DFT results

Ba$_{2}$MgTeO$_{6}$ in Fm-3m; r2SCAN+rVV10; ρ 6.52 g/cm³; energy above the convex hull of competing phases -91 meV/atom; cohesive energy per atom 5.19 eV per atom
La$_{15}$ScSi$_{24}$O$_{72}$ in P1; r2SCAN; ΔH$_{f}$ -3.34 eV per atom
Ba$_{7}$MgRu$_{16}$O$_{48}$ in P31m; r2SCAN; site magnetic moment (max.) 1.39 μB; saturation magnetic polarisation J$_{s}$ 0.00 T; energy advantage of parallel spin alignment over the best alternative arrangement -242 meV per magnetic atom
AgMg$_{2}$InTe$_{4}$ in I-42m; r2SCAN with spin-orbit coupling; electronic band gap E$_{g}$ at the r²SCAN+SOC level 1.47 eV
NaSrTa$_{2}$O$_{6}$ in Cmmm; r2SCAN+rVV10; cell volume per atom 12.5 Å3/atom
Sr$_{2}$InTaO$_{6}$ in I4/m; derived from HSE06, and from the study of doping limits (r2SCAN, against HSE06's band edges); separation of the n-type and p-type Fermi-level pinning energies 2.37 eV
orpiment (As$_{2}$S$_{3}$); G₀W₀@r2SCAN (with r2SCAN's spin-orbit coupling added); calculated min. direct gap (G0W0, incl. SOC) 3.22 eV; calculated offset of the smallest direct gap above the band gap in G0W0 with SOC 0.23 eV
(11-20)-oriented Chevrel phase HoMo$_{6}$Se$_{8}$ surface; r2SCAN; hydrogen adsorption energy calculated with the r²SCAN functional 0.24 eV; OH adsorption energy (r2SCAN) -1.033 eV; r²SCAN adsorption energy difference ΔE_H − ΔE_OH 1.27 eV
Cd$_{2}$ZnSe$_{3}$ in Imm2; a fit to the RPA's screening (on r2SCAN's bands); screening wave vector 1.19 Å⁻¹
(101)-oriented L10 FeNi surface; r2SCAN (remark: on (101), next to Fe); r²SCAN barrier height ΔE‡ for dissociating adsorbed H$_{2}$ 0.05 eV; transition-state energy E$_{TS}$ for dissociative adsorption of H$_{2}$ (r²SCAN) -0.10 eV
rhombohedral C60 polymer (carbon) in R-3m, Mn on a lattice site; r2SCAN+rVV10, against HSE06's band edges; donor energy level below the bottom of the conduction band 0.48 eV; deepest defect level measured from the nearest band edge 0.48 eV
ordered Ba$_{0.2}$Sr$_{0.8}$O in C2/m; r2SCAN+rVV10; K$_{0}$ 91 GPa